Calculated properties

SnMg2GeO6 [R3, no. 146]
functional: MACE-MPA-0 (machine-learned potential)
bulk elastic modulus: 157 GPa